Simulation summary

At the DD-PBE0 on HSE06 geometries level, the Sc$_{Ga}$-Mn$_{Ga}$ complex in hexagonal GaN (charge +1, spin 3/2, about Cs symmetry, nucleus: Mn with 4 N at 1.85 to 1.96 Å, part of the defect and with the most spin) (remark: transition-metal guests' couplings missed their lab check; the orbital term is left out, and may be large) shows an isotropic hyperfine constant a of ⁵⁵Mn of -90.5 MHz and a uniaxial hyperfine parameter b of manganese-55 (defined by A∥ = a + 2b) of 28.9 MHz.